First-principles data

crystal; symmetry; system; method; remark; result
hafnium diboride (HfB₂); P6/mmm, No. 191; Mg incorporated on the Hf sublattice, rich limits set by the pure elements or spontaneous vacancies, ignoring other compounds; RPBE on r2SCAN geometries; "not checked against measurements; may not be converged with the cell's size"; "heat of solution of bulk magnesium at the Hf-rich limit 2.50 eV; heat of solution of bulk magnesium at the B-rich limit -0.43 eV"
Y₂O₃ with an amorphous structure; -; one Ar atom, at one cell's lowest site, centred 1.84 Å from the nearest atom of the undisturbed glass, closest contact Ar to O 2.61 Å; r2SCAN on r2SCAN+rVV10 geometries; "not checked against measurements; a learned potential made the glass; bonds of the glass change"; ΔE_sol (free gas → dissolved state, negative if exothermic) 1.37 eV
niobium disilicide (NbSi₂); P6₂22, No. 180; Ge incorporated on the Si sublattice; r²SCAN; not checked against measurements; dissolution energy of Ge with elemental bulk Ge and Si as reference states 0.42 eV
an extra Ni atom in amorphous HfSiO4; -; charge -1, Fermi level at mid-gap, mean over cells' lowest sites; HSE06 on r2SCAN geometries; "not checked against measurements; a learned potential made the glass"; solution energy relative to a free nickel atom 0.05 eV
cobalt aluminide (CoAl); Pm3̄m, No. 221; V_Co–Br complex, Br next to 8 Al and 6 Co, including the vacancy's formation, Br taken from Br2 gas, removed Co referred to the pure element; r2SCAN+rVV10 on rescaled r2SCAN geometries; "not checked against measurements; run without spin, though r2SCAN would give the crystal moments"; "solution energy without ZPE correction 5.96 eV; zero-point-corrected dissolution energy (zero-point term from r²SCAN) 5.98 eV"
ditantalum nitride (Ta₂N); P3̄1m, No. 162; Rh interstitial; r²SCAN; "not checked against measurements; a lower, disordered structure isn't counted"; solution energy of Rh relative to bulk Rh 5.53 eV
tantalum nitride (TaN); P6̄m2, No. 187; Li incorporated on the Ta sublattice; RPBE on r2SCAN geometries; "not checked against measurements; a structure wasn't relaxed in its final electronic state"; dissolution energy of Li with elemental bulk Li and Ta as reference states 1.92 eV
interstitial Cr atom in amorphous hydrogenated silicon carbonitride, a-SiCN:H, containing 39 at.% H; -; charge +1, Fermi level at mid-gap, mean over cells' lowest sites; HSE06 on r2SCAN geometries; "not checked against measurements; the glass is a bond-switching model"; solution energy relative to a free chromium atom -1.14 eV
osmium (Os); P6₃/mmc, No. 194; F interstitial, most stable site, F next to 4 Os, F taken from F2 gas; r²SCAN; not checked against measurements; "solution energy without ZPE correction 4.92 eV; solution energy E_sol including zero-point energy 4.99 eV"
zirconium carbide (ZrC); Fm3̄m, No. 225; F interstitial, most stable site, F taken from F2 gas; PBEsol on rescaled r2SCAN geometries; not checked against measurements; "solution energy without ZPE correction -0.65 eV; zero-point-corrected dissolution energy (zero-point term from r²SCAN) -0.63 eV"
excess Zn atom in non-crystalline SnO₂; -; charge +2, Fermi level at mid-gap, mean over cells' lowest sites; r2SCAN+rVV10 on r2SCAN geometries; "not checked against measurements; a learned potential made the glass"; "solution energy referenced to bulk Zn -3.93 eV; solution energy relative to a free zinc atom -5.62 eV"
NbN; P-6m2; F trapped at a vacancy of Nb, F next to 2 Nb and 4 N, including the vacancy's formation, F taken from F2 gas, removed Nb referred to the pure element; PBEsol on rescaled r2SCAN geometries; not checked against measurements; "solution energy without ZPE correction 1.64 eV; zero-point-corrected dissolution energy (zero-point term from r²SCAN) 1.69 eV"
Ti2N; P42/mnm; interstitial Sb; RPBE on r2SCAN geometries; not checked against measurements; solution energy of Sb relative to bulk Sb 5.69 eV
diniobium nitride (Nb₂N); P3̄1m, No. 162; V_N–F complex, the lowest of the inequivalent N sites, F next to 6 Nb, including the vacancy's formation, F taken from HF with release of H2, removed N referred to the pure element; r2SCAN+rVV10 on rescaled r2SCAN geometries; not checked against measurements; "solution energy without ZPE correction 4.75 eV; zero-point-corrected dissolution energy (zero-point term from r²SCAN) 4.68 eV"
Ru₂Al₃; I4/mmm, No. 139; V_Ru–S complex, S next to 4 Ru and 5 Al, one Al atom moved from its own site to a site of Ru, including the vacancy's formation, S taken from S2 gas, removed Ru referred to the pure element; r²SCAN; not checked against measurements; "solution energy without ZPE correction 1.04 eV; solution energy E_sol including zero-point energy 1.08 eV"
an extra Ge atom in amorphous Ti38B25N37; -; relaxed from the largest voids, mean over sites; PBEsol on r2SCAN geometries; "not checked against measurements; a learned potential made the glass"; solution energy referenced to bulk Ge 1.48 eV
vanadium nitride (VN); P6̄m2, No. 187; Ni interstitial; PBEsol on r2SCAN geometries; not checked against measurements; solution energy of Ni relative to bulk Ni 7.40 eV
excess Rh atom in non-crystalline Zr₂Al₂O₇; -; charge +2, Fermi level at mid-gap, mean over cells' lowest sites; HSE06 on r2SCAN geometries; "not checked against measurements; a learned potential made the glass"; solution energy relative to a free rhodium atom -2.71 eV
excess Rh atom in non-crystalline ZrO₂; -; charge +1, Fermi level at mid-gap, mean over cells' lowest sites; HSE06 on r2SCAN geometries; "not checked against measurements; a learned potential made the glass"; solution energy relative to a free rhodium atom -3.39 eV
amorphous SiO₂ with one OH group to six Si, containing one interstitial Y atom; -; charge +2, Fermi level at mid-gap, mean over cells' lowest sites; r2SCAN+rVV10 on r2SCAN geometries; "not checked against measurements; the glass is a bond-switching model"; "solution energy referenced to bulk Y -1.17 eV; solution energy relative to a free yttrium atom -5.51 eV"
titanium silicon carbide (Ti₃SiC₂); P6₃/mmc, No. 194; Mg incorporated on the Si sublattice; PBEsol on r2SCAN geometries; not checked against measurements; dissolution energy of Mg with elemental bulk Mg and Si as reference states 1.69 eV
tantalum (Ta); Im3̄m, No. 229; Ar bound to a monovacancy, Ar next to 9 Ta, including the vacancy's formation, Ar taken from Ar gas; RPBE on rescaled r2SCAN geometries; not checked against measurements; "solution energy without ZPE correction 7.52 eV; zero-point-corrected dissolution energy (zero-point term from r²SCAN) 7.54 eV"
excess Nb atom in non-crystalline WSi₂; -; relaxed from the largest voids, mean over sites; PBEsol on r2SCAN geometries; "not checked against measurements; a learned potential made the glass"; solution energy referenced to bulk Nb -0.94 eV
excess In atom in non-crystalline Ru₇₂B₂₈; -; relaxed from the largest voids, mean over sites; r²SCAN; "not checked against measurements; a learned potential made the glass"; solution energy referenced to bulk In 1.54 eV
TaSi2; P6222; Fe on Si's site, rich limits set by the pure elements or spontaneous vacancies, ignoring other compounds; RPBE on r2SCAN geometries; not checked against measurements; "heat of solution of bulk iron at the Ta-rich limit 0.36 eV; heat of solution of bulk iron at the Si-rich limit 1.02 eV"
titanium monosilicide (TiSi); Pnma, No. 62; Zn interstitial; optB86b-vdW on r2SCAN geometries; not checked against measurements; solution energy of Zn relative to bulk Zn 3.65 eV
interstitial Sr solute atom in amorphous Si:H with c_H = 10 at.%; -; charge 0, mean over cells' lowest sites; DD-PBE0 on r2SCAN geometries; "not checked against measurements; a learned potential made the glass; the glass settled further in some cells"; solution energy relative to a free strontium atom -3.21 eV
Ta₄N₃; I4/mmm, No. 139; In incorporated on the Ta sublattice, vacancy-ordered rock-salt structure, the lowest of the inequivalent sites; optB86b-vdW on r2SCAN geometries; not checked against measurements; dissolution energy of In with elemental bulk In and Ta as reference states 3.60 eV
excess Rh atom in non-crystalline AlN; -; charge 0, mean over cells' lowest sites; r2SCAN+rVV10 on r2SCAN geometries; "not checked against measurements; a learned potential made the glass"; "solution energy referenced to bulk Rh 1.66 eV; solution energy relative to a free rhodium atom -4.13 eV"
Ta₂AlC; P6₃/mmc, No. 194; In incorporated on the Al sublattice; optB86b-vdW on r2SCAN geometries; not checked against measurements; dissolution energy of In with elemental bulk In and Al as reference states 0.75 eV
excess Fe atom in non-crystalline Al₂O₃; -; charge +2, Fermi level at mid-gap, mean over cells' lowest sites; DD-PBE0 on r2SCAN geometries; "not checked against measurements; a learned potential made the glass; the glass settled further in some cells"; solution energy relative to a free iron atom -4.15 eV
excess Ga atom in non-crystalline Ir₄₅Ta₅₅; -; relaxed from the largest voids, mean over sites; PBEsol on r2SCAN geometries; "not checked against measurements; a learned potential made the glass"; "solution energy referenced to bulk Ga -0.35 eV; E_sol at the saddle point of the easiest hop, referenced to bulk Ga 1.07 eV"